4H-carborundum (P6₃mc), Be replacing C, ground-state structure at each charge state q / r²SCAN (remark: the same atoms are lower as another defect; the spin is unsure; not checked against measurements) / defect relaxation volume for q = 0 9.4 Å³ / dE_f/dε for biaxial strain in the (001) plane, tension positive, q = 0 -152 meV/% / formation energy change per unit tensile strain under [100] uniaxial stress, defect charge 0 -61 meV/%
ordered Hf₀.₅Zr₀.₅O₂ (Pc), Zn replacing Hf, polar orthorhombic phase, Hf and Zr in alternate (001) planes, charge -2, atom: O with 2 Zr at 2.07 to 2.20 Å, 1 Hf at 2.13 Å and 1 Zn at 2.42 Å, 2.4 Å from the defect / HSE06 ΔSCF on r2SCAN geometries (remark: such values missed their lab check) / O 1s core-level shift relative to the same site in the perfect crystal -0.91 eV / O 1s BE shift referenced to the mean over O sites in the pristine host -0.66 eV
O(2×2)/Ru(0001) surface with hcp-site O at 1/4 ML coverage, O atom (bonded to H and S; donating an H bond to O) of intact adsorbed MeSO3H, adsorption density 0.99 nm⁻² / RPBE ΔSCF on r2SCAN+rVV10 geometries (remark: its lab check passed, but had no case like this; at best metastable, as a reacted form is lower) / O 1s core-electron binding energy (CEBE) from EF on a scale anchored to one measured line 533.02 eV
single gas-phase pair of neutral Zr and Tl atoms, lowest-energy electronic solution found, vs. two non-interacting atoms / scalar-relativistic PBE0 (remark: not checked against measurements; lacks spin-orbit coupling, which matters here) / interaction energy ΔE_int at 1.8 Å 11.37 eV / interaction energy ΔE_int at 2 Å 4.631 eV / interaction energy ΔE_int at 2.2 Å 1.113 eV / interaction energy ΔE_int at 2.4 Å -0.613 eV / interaction energy ΔE_int at 2.6 Å -1.321 eV
missing oxygen atom in amorphous In-Ga-Zn oxide with In, Ga and Zn in the atomic ratio 2:1:3, N = 162 atoms, sample 1 / DD-PBE0 (remark: a learned potential made the glass; not checked against measurements; corrected for the glass's own relaxation) / percolation barrier for migration, referenced to the deepest site, charge +2 1.73 eV
gaseous RuCp(allyl), name: (allyl)(cyclopentadienyl)ruthenium / ωB97M-V//ωB97X-D3(BJ) / change in cation energy upon geometry optimization from the neutral structure -0.33 eV / anion energy change on optimisation from the neutral molecule's geometry -0.33 eV
rutile (titanium(IV) oxide), Cu replacing Ti, charge state 0, total spin 3/2, approximate point group C1 / DD-PBE0 on HSE06 geometries (remark: a lower, rearranged state exists) / net unpaired spin on all copper atoms combined 1.02 electrons / net unpaired spin on all oxygen atoms combined 1.99 electrons / net unpaired spin on all titanium atoms combined -0.02 electrons
α-gallium mononitride, Tc replacing Ga, ground-state structure at each charge state q / DD-r2SCAN (remark: not checked against measurements) / relaxation volume for q = +1, EF at the VBM 3.5 Å³ / V_rel (q = +1, EF = CBM) 9.6 Å³ / biaxial strain coefficient of the formation energy ((001) plane, tensile strain positive) in charge state +1, Fermi energy at the valence-band maximum -130 meV/% / dE_f/dε for uniaxial stress ∥ [100] (ε > 0 in tension, q = +1, EF = E_VBM, min. over orientations) -49 meV/% / upper limit over orientations of the formation energy vs. tensile strain slope, uniaxial stress along [100], charge +1, Fermi energy at the valence band edge -41 meV/%
gaseous LaI2⁺, singlet, cation of: lanthanum diiodide / ωB97X-D3(BJ) / lanthanum–iodine distance (centre to ligand) 2.784 Å / ∠I–La–I 106 °
a-In–Ga–Zn–O with cation ratio In:Ga:Zn = 1:4:1, O atom (bonded to 3 Ga; 3.00 Å from the defect) at an O vacancy holding one H (charge +1; as H on metal; the missing O was bonded to 3 Ga; nearest metals Ga at 1.8 Å, Ga at 2.3 Å, Ga at 2.8 Å, Ga at 3.0 Å and Ga at 3.1 Å) / LAK on r2SCAN geometries (remark: such values missed their lab check; a learned potential made the glass) / nuclear quadrupole coupling constant C_Q of ¹⁷O 5.33 MHz
amorphous In-Ga-O with In:Ga = 1:1, Ga atom (bonded to 5 O at 1.85 to 2.14 Å), undefected host, quenched structure no. 4 / r²SCAN (remark: such values missed their lab check; a learned potential made the glass) / C_Q(⁷¹Ga) -14.7 MHz / quadrupolar asymmetry 0.51
gaseous SnCl2(PMe3)⁻, doublet, anion of: dichloro(trimethylphosphine)tin / ωB97X-D3(BJ) / zero point energy (ZPE) 3.170 eV
reaction H₂* + I* → HI* + H* on Cu(111) / RPBE//rev-vdW-DF2 (remark: probably too high; only an estimate, as no saddle converged) / reaction barrier referenced to the separately adsorbed reactants 1.27 eV
Si₀.₅Ge₀.₅(100)-(2×1) with its dimer atoms each bearing one Cl, etch step (*Ge)2GeCl2 → the surface without it + GeCl2(g) (GeCl2 leaving; once the site has reacted with 1 Cl2), at a site where one Ge atom starts bonded to Cl at 2.14, Cl at 2.25, Ge at 2.43, Ge at 2.53 Å, 1.22 nm² cell / HSE06-D3(BJ)//r2SCAN+rVV10 (remark: r2SCAN+rVV10 missed its lab check on desorption; includes the strain of a crowded layer; one random arrangement of the alloy) / ΔE to the separated products 1.00 eV / ΔE_des of the gaseous product 0.42 eV
α-cristobalite SiO2(101) with 4.9 single silanols per nm², Sn atom (in C4H13N2Sn; bonded to H and 2 N, and to O of the surface) of the adsorbed product of the step O-Sn(NMe2)3* → O-SnH(NMe2)2* + MeN=CH2 (earlier: Sn(NMe2)4 binds at O-H and loses NMe2 as HNMe2), coverage 0.61 per nm² / HSE06 ΔSCF on r2SCAN+rVV10 geometries (remark: its lab check passed, but had no case like this; its calibration, in a metal, may not carry over; the product may have lower forms) / EB(Sn 3d5/2) (adsorbate-free surface E_vac = 0, calibrated to one experimental line) 493.22 eV
hydrogenated amorphous silicon carbide (SiC:H) with 42% H (modelled as Si40C44H60), one NO molecule, at one cell's bottleneck, centred 1.58 Å from the nearest atom of the undisturbed glass, closest contact N to H 1.41 Å / r2SCAN+rVV10 (remark: not checked against measurements; the glass is a bond-switching model; the search can miss sites where the gas takes an electron or reacts; for the intact gas, which may also react with the glass; what the saddle joins is unconfirmed; the gas is partly an ion, which semilocal DFT favours; the top is approximate, as no saddle converged) / energy barrier for permeation from the gas phase to the highest saddle point on the most favourable path through the glass 0.53 eV / activation energy for diffusion, from the most stable site to the top of the easiest path through the glass 0.85 eV / zero-point energy correction to the permeation barrier 0.05 eV
bare TiN(100) slab, reaction BuCHCH2 → C6H11* + H* (by C-H scission, on the surface's metal atoms; BuCHCH2 = 1-hexene), 1.16 nm² periodic slab model / rev-vdW-DF2//r2SCAN+rVV10 (remark: not checked against measurements) / reaction energy from the separated reactants to the adsorbed products -0.12 eV
reaction TeCl₄(g) + e⁻ → TeCl₃⁺(g) + Cl(g) + 2e⁻ / ωB97M-V//ωB97X-D3(BJ) (remark: not checked against measurements) / thermochemical threshold at 0 K 10.24 eV
one Na atom on a free-standing pristine HfSe₂ monolayer with the octahedral 1T structure, at the transition state for crossing the sheet / r2SCAN+rVV10 / out-of-plane distance from the centre plane of the sheet 0.00 Å / q_Bader(Na) 0.79 e / d_min(Na–Hf) 2.69 Å / d_min(Na–Se) 2.72 Å / E_def(sheet) 3.04 eV
gas-phase reaction Ni(CO)3(NMe3) → Ni(CO)2(NMe3) + CO / PBE0-D3(BJ) / Ni-C internuclear distance to the outgoing ligand in the undissociated reactant 1.776 Å / total Mayer-Wiberg bond order to the leaving ligand 0.72 / relaxed bond stiffness (inverse compliance) of the bond being cleaved 251 N/m / QTAIM charge of the leaving ligand in the reactant -0.21 e / De to unrelaxed fragments 183 kJ/mol
Ga₂O₃ (amorphous), Ga atom (bonded to 4 O; 2.91 Å from the defect) at interstitial H (charge -1; as H on metal; nearest metals Ga at 1.5 Å, Ga at 2.9 Å, Ga at 2.9 Å, Ga at 3.0 Å and Ga at 3.0 Å) / r²SCAN (remark: not checked against measurements; a learned potential made the glass; usually not the lowest form at this charge; includes a lasting rearrangement of the glass; without the cell's charged background, about 0.2 eV higher per unit of positive charge; with the core hole its sign may differ) / initial-state Ga 1s binding energy relative to the average for gallium in the defect-free film 0.31 eV / initial-state Ga 1s core-level shift (CLS) from the same atom's binding energy in the pristine structure 0.07 eV
gas-phase reaction BHCl2 → BHCl + Cl / a collision-limit estimate on r2SCAN-D4//PBE0-D3(BJ) (remark: not checked against measurements) / upper-limit estimate of log10(k∞ / s⁻¹) at T = 200 °C -37.9 / upper-limit estimate of log10(k∞ / s⁻¹) at T = 300 °C -28.3 / upper-limit estimate of log10(k∞ / s⁻¹) at T = 400 °C -21.6
clean Rh(111) surface, Cl atom (in ClSi; bonded to Si) of reacted SiCl2 (split into ClSi (on Rh) and Cl (on Rh)), adsorption density 1.01 nm⁻² / r2SCAN ΔSCF on r2SCAN+rVV10 geometries (remark: its lab check passed, but had no case like this; other products may be lower) / Cl 2p3/2 core-electron binding energy (CEBE) from EF on a scale anchored to one measured line 198.99 eV
clean W(110) surface, reaction MoO2Cl2 → MoO2Cl* + Cl* at a full inhibitor layer of aniline (bound by aniline → C6H6N* + ½ H2; 2.0 per nm²), less one molecule per cell,, 1.48 nm² periodic slab model / r2SCAN+rVV10 (remark: an unconfirmed saddle) / Mo–Cl distance of the forming or breaking bond in the activated complex 2.88 Å / Mo–W distance of the forming or breaking bond in the activated complex 2.71 Å / Cl–W distance of the forming or breaking bond in the activated complex 2.60 Å
F-for-O substitution in amorphous In-Ga oxide with 2 In to every 1 Ga, mean over sites, EF = E_CBM, vs. ½F₂ and ½O₂ / HSE (remark: a learned potential made the glass; not checked against measurements) / formation energy in charge state +1 -1.12 eV
an isolated pair of neutral Ar and Cd atoms, lowest electronic state found, relative to the separate atoms / scalar-relativistic PBE0 (remark: not checked against measurements) / interaction energy ΔE_int at 3.5 Å 0.039 eV
vacancy on the O sublattice at the 180° ferroelectric domain wall on (010) in polar orthorhombic (Pca2₁) HfO₂, Pbca-type wall (tetragonal X2⁻ mode changes sign, polar layers in register), net charge +2, defect at fractional position (0.25, 0.25, 0.25) of the nonpolar parent, O site with CN = 4, wall area 53 Å² per defect, wall migration by the shift-across path (O crosses the cation plane) / r2SCAN+rVV10 (remark: not checked against measurements) / ΔE‡ for motion of the undefected domain wall, same area of wall 0.826 eV
dissociation of Mo(NH₂)F₆* into MoF₆* and NH₂* on Mo/N-terminated β-Mo₂N(001) / harmonic transition-state theory on RPBE//rev-vdW-DF2 (remark: the barrier may be too low, as DFT didn't follow the whole path) / log10 of the rate constant of the forward reaction in s⁻¹ at 200 °C 10.8 / log10 of the rate constant of the forward reaction in s⁻¹ at 300 °C 11.3 / log10 of the rate constant of the forward reaction in s⁻¹ at 400 °C 11.7 / base-10 logarithm of the per-site reverse rate constant in s⁻¹ at 300 °C and unit coverages 7.8
gaseous InCl(OH2), name: aquachloroindium / ωB97M-V without VV10//ωB97X-D3(BJ) (remark: not checked against measurements) / isotropic static electronic polarizability 10.2 Å³
tungstia (WO₃) (P2₁/c), Ru replacing W / r2SCAN with HSE06 band edges (remark: less sure for a partly filled d or f shell; a lower state may be missing; the host's gap is unsure) / transition level (2-/4-) above Ev 2.77 eV / transition level (2-/4-) below Ec 0.33 eV
aluminium (Al) (Fm3̄m), F-O complex (off-center substitutional F at the Al site, interstitial O), supercell, N_sites = 108 / RPBE on rescaled r2SCAN geometries (remark: not checked against measurements; takes r2SCAN's k-mesh correction, which is too large for this functional; may include binding to the vacancy beside F; the interaction reaches far, so further shells and periodic images may matter; only an order of magnitude, with no vibrational entropy) / log10 of the equilibrium association constant K = [XY]/([X][Y]) in dilute solution at 100 °C (pair and free-solute concentrations per host atom) 4.4 / log10 of the equilibrium association constant K = [XY]/([X][Y]) in dilute solution at 400 °C (pair and free-solute concentrations per host atom) 2.8
a-In–Ga–Zn–O with cation ratio In:Ga:Zn = 3:1:1, In atom (bonded to 5 O; to 6 O without the defect; 2.63 Å from the defect) at an O vacancy (charge 0; the missing O was bonded to 3 In and 1 Ga; nearest metals In at 1.7 Å, Ga at 1.7 Å, In at 2.6 Å, In at 2.8 Å and In at 3.5 Å) / HSE06 on r2SCAN geometries (remark: such values missed their lab check, which had only other elements; a learned potential made the glass) / quadrupole coupling constant C_Q of ¹¹⁵In -292 MHz